Computed values

compound, system, method, remark, ΔH(298 K) relative to separated reactants [kJ mol⁻¹]
post-reaction complex of the ligand exchange SiBr4 + In(CH3)3 → SiBr3CH3 + In(CH3)2Br in the gas phase, spin singlet, r2SCAN-D4//ωB97X-D3(BJ), not checked against measurements, -149.1
reactant complex of the gas-phase oxidative addition Ir(acac)(CO) + GeH4 → IrH(GeH3)(acac)(CO), singlet; acac: acetylacetonate, PW6B95-D3(BJ)//ωB97X-D3(BJ), not checked against measurements, -10.9
intermediate in the formation of CH3Si(CH3)2PH2 and HCl from SiCl(CH3)3 and PH3 by vapor-phase protonolysis, "multiplicity = 1, with the newly formed Si-P bond, the pre-existing H-P bond and no other reacting bond", r2SCAN-D4//ωB97X-D3(BJ), not checked against measurements, 111.9
product complex of the gas-phase protolysis Co(EtCp)2 + N2H4 → Co(NH2NH)(EtCp) + EtCpH, doublet; EtCpH: 1-ethylcyclopentadiene, ωB97M-V//ωB97X-D3(BJ), not checked against measurements, 68.2
reactant complex of the gas-phase oxidative addition RhCp + H2S → RhHCp(SH), triplet multiplicity, PBE0-D3(BJ)//ωB97X-D3(BJ), not checked against measurements, -109.1
the reactant complex of the gas-phase abstraction MoH2(EtCp)2 + CH3 → MoH(EtCp)2 + CH4, doublet, r2SCAN-D4//ωB97X-D3(BJ), not checked against measurements, -0.9
intermediate in the gas-phase ligand-exchange reaction MoOF4 + BCl3 → MoOClF3 + BCl2F, "singlet state, old and new bonds both present", PW6B95-D3(BJ)//ωB97X-D3(BJ), not checked against measurements, 3.6
product complex of the gas-phase ligand exchange Ni(tmeda)Cl2 + Al(CH3)3 → Ni(tmeda)(CH3)Cl + Al(CH3)2Cl, triplet; tmeda: tetramethylethylenediamine, r2SCAN-D4//ωB97X-D3(BJ) (ωB97X-V for some structures), not checked against measurements, -106.9
pre-reactive complex for the protonolysis reaction RuClF4 + HCl → RuCl2F3 + HF in the gas phase, quartet electronic state, ωB97M-V//ωB97X-D3(BJ), not checked against measurements, -52.3
pre-reaction complex of the gas-phase ligand exchange WO(CH3)3Cl + Al(CH3)3 → WO(CH3)4 + Al(CH3)2Cl, spin singlet, PW6B95-D3(BJ)//ωB97X-D3(BJ), not checked against measurements, -64.7
reactant complex of the gas-phase abstraction W((CH3)3CN)2(N(CH3)2)2 + CH3 → W(CH3C(CH2)(CH3)N)((CH3)3CN)(N(CH3)2)2 + CH4, multiplicity: doublet, r2SCAN-D4//ωB97X-D3(BJ), not checked against measurements, -8.3
intermediate in the gas-phase ligand-exchange reaction ZrF4 + BCl3 → ZrClF3 + BCl2F, "singlet state, old and new bonds both present", ωB97M-V//ωB97X-D3(BJ), not checked against measurements, -50.5
intermediate in the gas-phase ligand-exchange reaction InF3 + SnCl4 → InClF2 + SnCl3F, "singlet state, old and new bonds both present", r2SCAN-D4//ωB97X-D3(BJ), not checked against measurements, -97.2
reactant complex of the gas-phase protolysis Co(tmeda)Cl2 + HN(CH3)2 → Co(N(CH3)2)(tmeda)Cl + HCl, quartet; tmeda: tetramethylethylenediamine, PW6B95-D3(BJ)//ωB97X-D3(BJ), not checked against measurements, -62.8
reactant complex of the gas-phase abstraction Rh(EtCp)(chd) + CH3 → Rh(cyclo[CH2CHCHCHCHCH])(EtCp) + CH4, "doublet; chd: 1,3-cyclohexadiene", PBE0-D3(BJ)//ωB97X-D3(BJ), not checked against measurements, -2.7
product complex of the gas-phase protolysis Cu(P(CH3)3)Cp + HI → Cu(P(CH3)3)I + CpH, spin singlet, PBE0-D3(BJ)//ωB97X-D3(BJ), not checked against measurements, -134.4
post-reaction complex of the ligand exchange AlF3 + SiCl(CH3)3 → AlClF2 + SiF(CH3)3 in the gas phase, spin singlet, r2SCAN-D4//ωB97X-D3(BJ), not checked against measurements, -125.0
pre-reaction complex of the gas-phase ligand exchange MoCl5 + Al(C2H5)3 → Mo(C2H5)Cl4 + Al(C2H5)2Cl, multiplicity: doublet, r2SCAN-D4//ωB97X-D3(BJ), not checked against measurements, -52.3
the reactant complex of the gas-phase ligand exchange Rh(hfac)(CO)2 + AlCl3 → RhCl(CO)2 + Al(hfac)Cl2, singlet; hfac: hexafluoroacetylacetonate, PBE0-D3(BJ)//ωB97X-D3(BJ), not checked against measurements, -71.6
pre-reactive complex for the protonolysis reaction Hf(NH2)3Cl + NH3 → Hf(NH2)4 + HCl in the gas phase, spin singlet, PBE0-D3(BJ)//ωB97X-D3(BJ), not checked against measurements, -61.6
pre-reactive complex for the protonolysis reaction Ta(NH2)Cl4 + NH3 → Ta(NH2)2Cl3 + HCl in the gas phase, spin singlet, PW6B95-D3(BJ)//ωB97X-D3(BJ), not checked against measurements, -91.1
product complex of the gas-phase protolysis YCp3 + HCOOH → Y(HCOO)Cp2 + CpH, spin singlet, ωB97M-V//ωB97X-D3(BJ), not checked against measurements, -115.3
intermediate of the gas-phase reaction Ru(C2H5)Cp(CO)2 + Si(NH2)(OSiH3)3 → Ru(NHSi(OSiH3)3)Cp(CO)2 + C2H6, "singlet, in which the incoming O or N is bound to a CO's carbon; second reactant: a molecular model of an amino group on oxide; surface modeled: silicon oxynitride", PW6B95-D3(BJ)//ωB97X-D3(BJ), not checked against measurements, 24.7
intermediate structure of the gas-phase ligand exchange ZrCl4 + Al(N(CH3)2)3 ⟶ Zr(N(CH3)2)Cl3 + Al(N(CH3)2)2Cl, "singlet state, old and new bonds both present", PW6B95-D3(BJ)//ωB97X-D3(BJ), not checked against measurements, -195.2
reactant complex of the gas-phase abstraction Cu(dmap)2 + OH → Cu(CH3N(CH2)CH2CH(CH3)O)(dmap) + H2O, singlet; dmap: 1-dimethylamino-2-propoxide, ωB97M-V//ωB97X-D3(BJ), not checked against measurements, -83.7
pre-reaction complex of the gas-phase ligand exchange RhHCl2 + SiH4 → RhH2Cl + SiH3Cl, triplet multiplicity, r2SCAN-D4//ωB97X-D3(BJ), not checked against measurements, -40.3
the reactant complex of the gas-phase abstraction Hf(CH3O)4 + CH3 → Hf(CH3O)3(HCHO) + CH4, doublet, PBE0-D3(BJ)//ωB97X-D3(BJ), not checked against measurements, -7.5
intermediate of the gas-phase abstraction WO2Cl2 + GeH3 → WO2Cl + GeH3Cl, "doublet, with both the old and the new bonds, off the path", ωB97M-V//ωB97X-D3(BJ), not checked against measurements; strong spin-orbit coupling is left out, -28.1
reactant complex of the gas-phase protolysis MoCp2Cl2 + HI → MoCp2ClI + HCl, spin singlet, PBE0-D3(BJ)//ωB97X-D3(BJ), not checked against measurements, -40.9
pre-reactive complex for the protonolysis reaction In(NH2)2F + NH3 → In(NH2)3 + HF in the gas phase, spin singlet, PW6B95-D3(BJ)//ωB97X-D3(BJ), not checked against measurements, -83.4
the reactant complex of the gas-phase ligand exchange Cu(acac)2 + SiCl4 → Cu(acac)Cl + SiCl3OC(CH3)(CHC(CH3)(O)), doublet; acac: acetylacetonate, PW6B95-D3(BJ)//ωB97X-D3(BJ), not checked against measurements, -24.7
post-reaction complex of the ligand exchange TaF5 + SiCl(CH3)3 → TaClF4 + SiF(CH3)3 in the gas phase, spin singlet, ωB97M-V//ωB97X-D3(BJ), not checked against measurements, -76.3